Rb2NaRuF6 (Fm-3m, No. 225)
functional: r2SCAN meta-GGA
ΔH_f: -2.6 eV atom⁻¹

(1 1 0) VCr surface (Imma, No. 74), 4.7 Å thick
functional: DFT-LDA
N(E) within ~0.2 eV of E_F: 1.238 states/eV per atom

La2Sc4Ge3O2 (I4/mmm), (101) surface, 12.6 Å film
functional: HSE06 hybrid DFT
computed E_gap: 0.0 eV

SrCa5Zn6 (Cmmm), (100) surface, 7.8 Å film
functional: r²SCAN+SOC
remark: doubtful: it includes the strain energy of another functional's geometry
surface energy: 0.7 J m⁻²

(11-20) InGa2B2Sb5 surface (R3m, No. 160), 6.1 Å thick
functional: optPBE-vdW
N(E) within ~0.2 eV of E_F: 0.166 states/eV per atom

PtNiSn2 (P4mm, No. 99)
functional: r2SCAN meta-GGA
cell parameter a: 3.695 Å
c-axis lattice parameter: 5.338 Å
ρ: 11.19 g cm⁻³
mean NN distance: 2.635 Å
average nearest-neighbor distance around Pt (CN = 10): 2.909 Å

(11-20) CoCu3In6 surface (P3m1, No. 156), 8.9 Å thick
functional: r²SCAN+rVV10
remark: doubtful: it includes the strain energy of another functional's geometry
surface energy: 1.0 J m⁻²

CdAs2 (I4122), Au substituting for As, 1 in 16
functional: r2SCAN meta-GGA
computed largest energy gap near the Fermi level: 0.577 eV
computed electronic gap between occupied and empty levels: 0.577 eV
experiment: undoped CdAs2 (I4122): band gap = 1.0 eV (approximate value, crystalline)

NaBa4B3N6 (Im-3m, No. 229), neutral N self-interstitial, 28-atom supercell
functional: PBEsol+D3(BJ)
computed largest energy gap near the Fermi level: 1.161 eV
computed electronic gap between occupied and empty levels: 0.614 eV

KRb5Br6 (Cm, No. 8)
functional: HSE06 hybrid DFT
bulk modulus K: 13 GPa

(1 1 1) Cs2PoI6 surface (Fm-3m, No. 225), 6.8 Å thick
functional: LAK
valence band maximum below the vacuum level: 6.2 eV

La3TiSb5 (P6_3/mcm, No. 193), Zr atom occupying a Ti lattice site, site fraction 1/4
functional: GGA-PBEsol
substitution energy: -0.5 eV

Ga4Al3As7 (C2, No. 5), neutral Ga monovacancy (site 1 of 2), 28-site supercell, all Δμ = 0 relative to the elemental phases
functional: GGA-PBEsol
defect formation energy: 3.5 eV

ScCu4P2 (R-3m, No. 166)
functional: MACE-MPA-0 (machine-learned potential)
Voigt–Reuss–Hill shear modulus: 23.07 GPa
modulus of elasticity (Hill average): 64.83 GPa
elastic modulus C11: 195.3 GPa
elastic modulus C12: 129.6 GPa
elastic modulus C13: 65.14 GPa
elastic modulus C33: 147.8 GPa

La2Rh4AgSn3 (C222, No. 21), Sb atom occupying a Sn lattice site (8-fold site), site fraction 1/9
functional: HSE06 hybrid DFT
substitution energy: -0.4 eV

Mg3WO6 (R-3, No. 148)
functional: r2SCAN meta-GGA
ΔH_f: -2.7 eV atom⁻¹

HfV2SnS8 (Pm), sheet, 2 layers
functional: r²SCAN+D3(BJ)
mean NN distance: 2.412 Å
height difference Δz between the highest and lowest atoms: 8.877 Å
mean interlayer spacing ⟨d⟩: 5.775 Å

Sr2AgGa3Ge4 (P-4m2, No. 115), neutral Ga self-interstitial, 30-atom supercell
functional: r2SCAN meta-GGA
displacement d_max of the most displaced host atom: 2.426 Å

Y8Si3Ge5O28 (P1, No. 1)
functional: SevenNet-0+D3(BJ) (machine-learned potential)
average volume per atom: 13 Å3/atom

chalcopyrite zinc germanium nitride
functional: GLLB-SC
m_e*: 0.19 m_0

Sc2Pt2Ga3Al (Cm, No. 8)
functional: GGA-PBEsol
average volume per atom: 17 Å3/atom

(1 1 0) Heusler ScPd2Pb surface, 4.7 Å thick
functional: HSE06 hybrid DFT
computed E_gap: 0.0 eV

(1 0 0) HfGeSe surface (P4/nmm, No. 129), 11.1 Å thick
functional: r2SCAN meta-GGA
CBM depth below vacuum: 4.4 eV

MgCdS2, slab model of the (010) surface, ≈13 Å thick, Mg → Hg substitution at the outermost Mg sites
functional: MS1
remark: doubtful
work function: 4.9 eV